{"compound": "Nb4GaSiN2", "space_group": "P-6m2", "method": "MS2", "N(E) within ~0.2 eV of E_F [states/eV per atom]": 0.434}
{"compound": "magnesium zinc telluride (MgZn2Te3)", "space_group": "#44", "method": "GLLB-SC", "calculated E_g [eV]": 2.55}
{"compound": "Zn5S3TeSe", "space_group": "#1", "method": "DFT (PBEsol)", "average volume per atom [A^3/atom]": 21.4}
{"compound": "Mn-Fe compound MnFe3", "space_group": "#221", "method": "OFR2", "magnetic moment [μ_B/atom]": 2.84}